First-principles data

| Crystal | Symmetry | Case | Method | Remark | Result |
|---|---|---|---|---|---|
| NbTiCN | P4/mmm | - | r2SCAN meta-GGA | - | density of states within about 0.2 eV of the Fermi level 0.373 states/eV per atom; mean Fermi velocity 7.378 10⁵ m/s |
| Sn2Ni3Ag3 | P4mm | - | r2SCAN meta-GGA | - | density of states within about 0.2 eV of the Fermi level 0.571 states/eV per atom |
| Au2Te2S | - | two-dimensional crystal | PBE+rVV10L | - | density of states within about 0.2 eV of the Fermi level 0.591 states/eV per atom |
| NbZrHfS6 | P3m1 | +2.4% biaxial strain in the (0001) plane, other dimensions held | DFT-LDA | - | density of states within about 0.2 eV of the Fermi level 0.323 states/eV per atom |
| MnCoSr2O5 | P4/mmm | +2.4% uniaxial strain along [001], other dimensions held | BLYP | - | density of states within about 0.2 eV of the Fermi level 0.658 states/eV per atom; spin polarisation near the Fermi level -74.25 %; largest spin moment on one atom 2.956 μB |
| SbSe3 | P4/mmm | +5.4% shear strain between [001] and [100] | DFT (PBE) | - | density of states within about 0.2 eV of the Fermi level 0.562 states/eV per atom |
| Ga5CoHf | P4/mmm | -0.5% biaxial strain in the (001) plane | optB88-vdW | - | density of states within about 0.2 eV of the Fermi level 0.384 states/eV per atom; energy relative to the unstrained cell 0.537 meV/atom; mean in-plane stress, positive in tension -1.033 GPa |
| manganese telluride (MnTe) | P6_3/mmc | +2% biaxial strain in the (0001) plane | DFT (PBEsol) | doubtful | density of states within about 0.2 eV of the Fermi level 0.410 states/eV per atom |
| NbTaLi2S6 | P4/m | - | DFT (PBEsol) | - | density of states within about 0.2 eV of the Fermi level 0.197 states/eV per atom |
| TiNbSi4 | F222 | - | r2SCAN meta-GGA | - | density of states within about 0.2 eV of the Fermi level 0.246 states/eV per atom |
| CuPdCoFe | Pmmm | - | DFT (PBEsol) | - | density of states within about 0.2 eV of the Fermi level 0.830 states/eV per atom; mean Fermi velocity 2.776 10⁵ m/s; spin polarisation near the Fermi level -61.96 %; largest spin moment on one atom 2.913 μB |
| Cu3Ir | Cmmm | at 12 GPa | r2SCAN meta-GGA | - | density of states within about 0.2 eV of the Fermi level 0.509 states/eV per atom; mean Fermi velocity 5.505 10⁵ m/s |
| ilmenite-type manganese metastannate | - | +0.75% shear strain between [11-20] and [0001] | DFT (PBEsol) | not the ground state; doubtful | density of states within about 0.2 eV of the Fermi level 0.037 states/eV per atom; spin polarisation near the Fermi level 86.90 % |
| calcium iridate (CaIrO3) | I4/mcm | - | DFT (PBEsol) | - | density of states within about 0.2 eV of the Fermi level 0.492 states/eV per atom |
| W7Ta | P2/m | -2.25% uniaxial strain along [001], other dimensions held | DFT (PBEsol) | - | density of states within about 0.2 eV of the Fermi level 0.398 states/eV per atom; energy relative to the unstrained cell 15.17 meV/atom; uniaxial stress, positive in tension -12.56 GPa |
| PtPd2Ni | Pmm2 | - | DFT (PBEsol) | - | density of states within about 0.2 eV of the Fermi level 1.618 states/eV per atom; mean Fermi velocity 2.491 10⁵ m/s; spin polarisation near the Fermi level -43.81 %; largest spin moment on one atom 0.828 μB |